(110) surface of ZnF2, reaction Zn* + 2 F* + 2 H2(g) → Zn vacancy + ZnH2(g) + 2 HF(g) at a top Zn atom (originally bonded to 5 F), 1.65 nm² slab cell by ωB97M-V//r2SCAN+rVV10 (remark: r2SCAN+rVV10 missed its lab check on which materials etch) -> overall reaction energy per atom removed 4.71 eV
hafnium disilicide in Cmcm, point defect Hf_i by PBEsol + dilute-defect thermodynamics (remark: not checked against measurements) -> effective formation energy at low temperature (stoichiometric crystal) 6.40 eV
the aqueous equilibrium [Cr(H2O)6]³⁺ + C2H7NO ⇌ [Cr(C2H7NO)(H2O)5]³⁺ + H2O, ligand, in any protonation state: ethanolamine by r2SCAN-D4/SMD//B3LYP-D4 with 12 explicit outer waters (remark: the same calculation in ωB97M-V/SMD missed its lab check; the method's mean absolute error on like measurements is 1.9 log units) -> log10 of the binding constant at 25 °C 2.6
wurtzite GaN containing 16.7 at.% boron relative to total cations, (0001) film, +3% epitaxial strain, one Ga40B8N48 SQS supercell, single-domain state by GGA-PBEsol (remark: not checked against measurements) -> elastic constant C11 310 GPa, elastic constant C12 87 GPa, elastic constant C13 89 GPa, elastic constant C33 370 GPa, elastic constant C44 105 GPa
slab of GaN(0001) passivated with NH2 on ¾ of its uppermost Ga atoms and NH3 on the remaining ¼, after one-for-one replacement of NH2 by F to a coverage of 5.7 F/nm², 1.05 nm² slab cell by RPBE//r2SCAN+rVV10 (remark: the polar slab has an unscreened field) -> shift of the vacuum level from the unmodified surface (against the potential deep in the slab) 0.99 eV
NiAl(110) (clean surface), Cl atom (bonded to Ga, and to Al of the surface; one of 2 alike) of intact adsorbed GaCl3, adsorbate coverage of 1.08 per nm² by r2SCAN on r2SCAN+rVV10 geometries (remark: at best metastable, as a reacted form is lower) -> Bader charge of Cl (ground state) -0.72 e, Bader charge of Cl (with the core hole, counting its charge) -0.08 e, adsorbate's gain of Bader electrons with the core hole (which overstates the charge transfer) 0.52
CH2CHCHCH2(a) → CH2CHCHCH(a) + H(a) on the Si-terminated (112) face of the tetragonal polymorph of MoSi2 by optB88-vdW//rev-vdW-DF2 (remark: the same calculation in rev-vdW-DF2 missed its lab check) -> activation barrier from the adsorbed reactant 1.68 eV, energy of the transition state relative to the gas-phase reactant -0.59 eV
gaseous tantalum pentafluoride (TaF5), Ta atom (bonded to 5 F), single molecule in vacuum by PBEsol ΔSCF on r2SCAN+rVV10 geometries (remark: its lab check passed, but lacked some of these elements; its calibration, in a metal, may not carry over; less sure for a transition metal in a compound) -> core-level Ta 4f7/2 binding energy (from the vacuum level, calibrated to one measured line) 35.33 eV
tantalum nitride in P-6m2, vacancy-mediated migration of copper, substitutional on the N site, paired with V_N by optB86b-vdW on r2SCAN geometries (remark: not checked against measurements; activation energies built on it missed their lab check) -> migration barrier (within the (001) plane) 3.03 eV, upper bound on the migration barrier (in all three dimensions) 5.57 eV, top of the highest hop in which the guest moves (above the lowest guest-vacancy pair) 0.71 eV
cesium–lutetium neutral-atom pair in isolation, lowest state found, positive when the dipole vector (− to +) points toward Lu by scalar-relativistic r2SCAN -> dipole moment (0.9 Å apart) -4.48 D, dipole moment (1 Å apart) -3.58 D, dipole moment (1.1 Å apart) -2.32 D, dipole moment (1.2 Å apart) -1.28 D, dipole moment (1.3 Å apart) -0.49 D, dipole moment (1.4 Å apart) 0.30 D
gas-phase reaction Al(C2H5)2Cl → Al(C2H5)2 + Cl by optB88-vdW//PBE0-D3(BJ) (remark: not checked against measurements) -> reaction enthalpy at 298 K 492.3 kJ/mol
extra magnesium atom in sp² amorphous BN, mean of per-cell minimum-energy sites by DD-PBE0 on r2SCAN geometries (remark: not checked against measurements; the glass is a bond-switching model; a charge between them is left out, as it didn't stay on the guest) -> transition level above valence band (+2/0) 1.56 eV
gaseous RhHCl2(PF3)2 by ωB97X-D3(BJ) -> dipole moment 5.29 D
reaction Mo((CH3)3CN)2Cl2* → Mo((CH3)3CN)2Cl* + Cl* on Mo(110) by RPBE//rev-vdW-DF2 (remark: it probably has a faster way to split; an earlier saddle may be higher) -> activation barrier from the adsorbed reactant 0.56 eV, energy of the transition state relative to the gas-phase reactant -1.76 eV
uncovered (110) face of tungsten, C atom (bonded to 3 H and Si; one of 3 alike) of intact adsorbed SiMe3(OMe), adsorbate coverage of 0.88 per nm² by RPBE ΔSCF on r2SCAN+rVV10 geometries (remark: its lab check passed, but had no case like this; the hole is probably overscreened in this small cell; a charge-transfer final state, so the main line may lie higher) -> core-level C 1s binding energy (from the Fermi level, calibrated to one measured line) 285.25 eV
bare TiN(100), reaction [C4H9S]* + Mo(NMe2)4 → NMe2* + [C4H9S]Mo(NMe2)3 (Mo(NMe2)4 = tetrakis(dimethylamido)molybdenum) at a full inhibitor layer of butanethiol (bound by BuSH → C4H9S* + ½ H2; 5.6 per nm²), less one molecule per cell,, 1.78 nm² cell by optB88-vdW//r2SCAN+rVV10 (remark: not checked against measurements; from a constrained structure, not a true saddle; its electronic state is in doubt; the reference layer relaxed to a lower form) -> transition-state energy (relative to the separated reactants) 3.06 eV, activation barrier (from the adsorbed state) 4.01 eV
a-In-Zn-O (cation ratio In:Zn = 1:3), H atom (neighbours In at 1.73 Å (which has 5 O), Zn at 1.73 Å (3 O); nearest O at 2.23 and 2.53 Å) at an O vacancy holding one H (charge -1; as H on metal; the missing O was bonded to 3 In and 1 Zn; nearest metals In at 1.7 Å, Zn at 2.0 Å, Zn at 2.2 Å, Zn at 2.7 Å and Zn at 3.0 Å) by HSE06 on r2SCAN geometries (remark: such values missed their lab check, which had only other elements; a learned potential made the glass; it may ionize in a larger cell; metals trap two of the electrons, and in HSE06 such forms are almost never as stable as charge +1) -> quadrupole coupling C_Q of ²H 0.084 MHz, field-gradient asymmetry η 0.20
gallium arsenide, point defect Cl_As, neutral charge state, relaxed off-site Cl configuration by GGA-PBEsol (remark: rough, as an atom is too loosely held to be harmonic) -> on-site force constant of Cl (softest direction) 0.8 eV/Å², on-site force constant of Cl (intermediate direction) 3.5 eV/Å², on-site force constant of Cl (stiffest direction) 5.5 eV/Å²
amorphous SiO2 with a surface OH density of 4.1 nm⁻², band of the O-H stretch of hydrogen-bonded OH bonded to Si (the highest in wavenumber of 3 such; one mode per cell) at the reacting site before the step O-H* + SiMe3Cl → O-SiMe3* + HCl, 1.5 nm² per periodic cell by r2SCAN+rVV10 (remark: one small patch, and a learned potential made the glass) -> mean length of the stretching bonds 0.968 Å, Cartesian force constant between the bond's two atoms (along the bond) 46.8 eV/Å², hydrogen-bond length from H to O 2.03 Å
tetragonal yttrium dicarbide in I4/mmm by RPBE (remark: not checked against measurements) -> squared Drude plasma energy (along a) 38.1 eV², squared Drude plasma energy (along c) 59.3 eV²
Ga dangling bond (backed by three N) with added H near the interface of SiO2 on the polar faces of Al0.25Ga0.75N, 0.5 Å from interface 1 on the Al0.25Ga0.75N side, metal-face Al0.25Ga0.75N(0001) in contact with SiO2 by TASK (remark: one site in one model; shallow levels aren't counted; a lower structure may be missing; the passivant doesn't stay bonded at the defect; the defect moves or rebonds away from this site) -> stable charge with the Fermi level at the VBM of Al0.25Ga0.75N 2 e, stable charge with the Fermi level at the CBM of Al0.25Ga0.75N 0.00 e
cubic yttrium oxide, point defect Va_Y, charge -2, spin 1/2, on the Y site with 6 O at a mean 2.28 Å, about C1 symmetry, nucleus: O with 4 Y at 2.27 to 2.37 Å, 2.76 Å from the atom with the most spin by PBEsol on HSE06 geometries (remark: this charge is never the stable one) -> isotropic ¹⁷O hyperfine coupling a -4.64 MHz, axial ¹⁷O hyperfine coupling b (A∥ = a + 2b) -12.5 MHz, quadrupole coupling eQVzz/h of ¹⁷O -0.90 MHz, net spin on the atom (in its Voronoi cell) 0.081 electrons
WS2 monolayer on a polar CuInP2Se6 monolayer, 2×2 stacked on 1×1, lattice mismatch accommodated by straining the polar layer, polarized away from WS2 with its Cu on the far side by rev-vdW-DF2 with spin-orbit coupling (remark: not checked against measurements) -> valence band maximum relative to the vacuum above (at K in the supercell's folded zone) -5.734 eV, share of the valence band maximum on layer 1 from the bottom 0.00 %, share of the valence band maximum on layer 2 from the bottom 100 %, conduction band minimum relative to the vacuum above (at Γ in the supercell's folded zone) -4.793 eV, share of the conduction band minimum on layer 1 from the bottom 96 %, share of the conduction band minimum on layer 2 from the bottom 4 %
β-gallium oxide, point defect Be_Ga, tet. Ga site, q = -1, defect conc. 1E20 cm-3, carrier-phonon scattering omitted, cell edges b < c < a by PBEsol (partly with r2SCAN force constants) + T-matrix and Boltzmann transport (remark: the same calculation in r2SCAN missed its lab check on dopants that give free carriers; the defect's scattering is probably a little low; the change in the bonds probably reaches beyond the atoms calculated) -> lattice thermal conductivity at 300 K (along a) 12.0 W/(m K), lattice thermal conductivity at 300 K (along b) 19.4 W/(m K), lattice thermal conductivity at 300 K (perpendicular to a and b) 15.7 W/(m K)